Compound, Space group, Method, Elastic shear modulus [GPa], Tensile modulus [GPa]
Al4CdAs4Se, R3m, r²SCAN+rVV10, 36, 93
WSn11Sr4O16, P1, r²SCAN, 19, 48
AlMg2CuSe4, I-42m, r²SCAN+rVV10, 22, 58
GaHf2, I4/mcm, r²SCAN, 73, 183